Calculated properties

According to transition-state theory on HSE06-D3(BJ)//r2SCAN+rVV10, the reaction O-SiH2(NHtBu)* + NH3 → O-SiH(NH2)(NHtBu)* + H2 (co-reactant's ligand exchange; following O-H* + SiH2(NHtBu)2 → O-SiH2(NHtBu)* + tBuNH2; the grafted Si is bonded to one O of the surface) on low-cristobalite SiO2(101) carrying 4.9 single (Q³) SiOH groups per 100 Å² (1.63 nm² supercell) (remark: r2SCAN+rVV10 missed its lab check on barriers; a higher saddle may lie on the way) has a log10 of the rate of crossing the barrier in s⁻¹ (from the gas at 1 Torr, per free site, 100 °C) of -11.3, a log10 of the rate of crossing the barrier in s⁻¹ (from the gas at 1 Torr, per free site, 200 °C) of -8.8, a log10 of the rate of crossing the barrier in s⁻¹ (from the gas at 1 Torr, per free site, 300 °C) of -7.1, a log10 of the rate of crossing the barrier in s⁻¹ (from the gas at 1 Torr, per free site, 400 °C) of -5.9, a log10 of the rate constant of crossing the barrier in s⁻¹ (from the adsorbed state, 100 °C) of -9.4 and a log10 of the rate constant of crossing the barrier in s⁻¹ (from the adsorbed state, 200 °C) of -5.1.
According to transition-state theory on rev-vdW-DF2//r2SCAN+rVV10, the etch step (*Si)(*SiH)SiBr2 + HBr(g) → (*SiH)SiBr3 + *SiH (HBr breaking the Si-Si back bond; once the site has reacted with 1 HBr) on Si(110), with one H on each top Si atom (1.25 nm² cell) (remark: r2SCAN+rVV10 missed its lab check on barriers; a lower path may exist) has a log10 of the rate of crossing the barrier in s⁻¹ (from the gas at 1 Torr, per free site, 25 °C) of -21.3, a log10 of the rate of crossing the barrier in s⁻¹ (from the gas at 1 Torr, per free site, 250 °C) of -11.1, a log10 of the rate of crossing the barrier in s⁻¹ (from the gas at 1 Torr, per free site, 600 °C) of -5.6, a log10 of the rate constant of crossing the barrier in s⁻¹ (from the adsorbed state, 25 °C) of -16.1, a log10 of the rate constant of crossing the barrier in s⁻¹ (from the adsorbed state, 250 °C) of -4.2 and a log10 of the rate constant of crossing the barrier in s⁻¹ (from the adsorbed state, 600 °C) of 2.2.
At the transition-state theory on HSE06-D3(BJ)//r2SCAN+rVV10 with a ωB97M-V cluster correction level, the etch step (*Ge)(*GeH)2GeH + HBr(g) → (*GeH)2GeHBr + *GeH (HBr breaking the Ge-Ge back bond) on slab of Ge(110) whose top-layer atoms are each capped with one H (1.36 nm² surface cell) (remark: r2SCAN+rVV10 missed its lab check on barriers) shows a log10 of the rate of crossing the barrier in s⁻¹ (from the gas at 1 Torr, per free site, 25 °C) of -32.5, a log10 of the rate of crossing the barrier in s⁻¹ (from the gas at 1 Torr, per free site, 250 °C) of -17.1, a log10 of the rate of crossing the barrier in s⁻¹ (from the gas at 1 Torr, per free site, 600 °C) of -8.8 and a log10 of the rate constant of crossing the barrier in s⁻¹ (from the adsorbed state, 25 °C) of -25.1.
At the transition-state theory on HSE06-D3(BJ)//r2SCAN+rVV10 with a CCSD(T) cluster correction level, the reaction N-SiH2(NHtBu)* + H → N-SiH(NHtBu)* + H2 (hydrogen abstraction by a radical; following N-H* + SiH2(NHtBu)2 → N-SiH2(NHtBu)* + tBuNH2; the grafted Si is bonded to one NH of the surface) on β-Si3N4(0001) with 6.0 NH2 and 6.0 NH per nm² (1.50 nm² cell) (remark: not checked against measurements) shows a log10 of the rate of crossing the barrier in s⁻¹ (from the gas at 1 Torr, per free site, 100 °C) of 5.1, a log10 of the rate of crossing the barrier in s⁻¹ (from the gas at 1 Torr, per free site, 200 °C) of 5.2, a log10 of the rate of crossing the barrier in s⁻¹ (from the gas at 1 Torr, per free site, 300 °C) of 5.3 and a log10 of the rate of crossing the barrier in s⁻¹ (from the gas at 1 Torr, per free site, 400 °C) of 5.3.
According to transition-state theory on HSE06-D3(BJ)//r2SCAN+rVV10, the etch step (*Ge)2(*GeH)SiH + HCl(g) → (*Ge)(*GeH)SiHCl + *GeH (HCl breaking the Si-Ge back bond) on (100)-oriented Si0.5Ge0.5 with a 2×1 surface whose dimer atoms each carry one H (at the Si atom initially bonded to one H (1.49 Å) and three Ge (2.38, 2.39, 2.45 Å), 2.38 Å bond cleaved, 1.22 nm² surface cell) (remark: r2SCAN+rVV10 missed its lab check on barriers; a lower path may exist; one random arrangement of the alloy) has a log10 of the rate of crossing the barrier in s⁻¹ (from the gas at 1 Torr, per free site, 25 °C) of -17.4, a log10 of the rate of crossing the barrier in s⁻¹ (from the gas at 1 Torr, per free site, 250 °C) of -8.5, a log10 of the rate of crossing the barrier in s⁻¹ (from the gas at 1 Torr, per free site, 600 °C) of -3.6, a log10 of the rate constant of crossing the barrier in s⁻¹ (from the adsorbed state, 25 °C) of -12.0 and a log10 of the rate constant of crossing the barrier in s⁻¹ (from the adsorbed state, 250 °C) of -1.7.
At the transition-state theory on RPBE//r2SCAN+rVV10 level, the reaction H2 → H* + H* (dissociative adsorption) on Al(111) surface, no adsorbates or surface termination groups (1.10 nm² surface cell) (remark: r2SCAN+rVV10 missed its lab check on barriers) shows a log10 of the rate of crossing the barrier in s⁻¹ (from the gas at 1 Torr, per free site, 100 °C) of -11.1, a log10 of the rate of crossing the barrier in s⁻¹ (from the gas at 1 Torr, per free site, 200 °C) of -7.8, a log10 of the rate of crossing the barrier in s⁻¹ (from the gas at 1 Torr, per free site, 300 °C) of -5.7 and a log10 of the rate of crossing the barrier in s⁻¹ (from the gas at 1 Torr, per free site, 400 °C) of -4.2.
According to transition-state theory on RPBE//r2SCAN+rVV10, the etch step CF4(g) → CF3 (on 1 C) + F (on 1 C) (CF4 breaking its C-F bond) on bare C(100) (2×1) diamond surface with symmetric, unbuckled dimers (1.01 nm² surface cell) (remark: not checked against measurements; its electronic state is in doubt; r2SCAN+rVV10's magnetism here may be an artefact) has a log10 of the rate of crossing the barrier in s⁻¹ (from the gas at 1 Torr, per free site, 25 °C) of -32.9, a log10 of the rate of crossing the barrier in s⁻¹ (from the gas at 1 Torr, per free site, 250 °C) of -17.3 and a log10 of the rate of crossing the barrier in s⁻¹ (from the gas at 1 Torr, per free site, 600 °C) of -8.8.
At the transition-state theory on HSE06-D3(BJ)//r2SCAN+rVV10 level, the reaction H2(g) + Cl* → H* + HCl(g) (exchange with a surface group; the molecule's H atom bonds to the surface group's Cl atom, and the rest of the molecule stays on the surface) at a surface Ga atom on otherwise clean GaAs(001)-c(4×4)α (neighbouring As bonded to H, the block's central dimer, 1.28 nm² in-plane cell) (remark: not checked against measurements) shows a log10 of the rate of crossing the barrier in s⁻¹ (from the gas at 1 Torr, per free site, 400 °C) of -6.8, a log10 of the rate of crossing the barrier in s⁻¹ (from the gas at 1 Torr, per free site, 550 °C) of -4.8 and a log10 of the rate of crossing the barrier in s⁻¹ (from the gas at 1 Torr, per free site, 700 °C) of -3.3.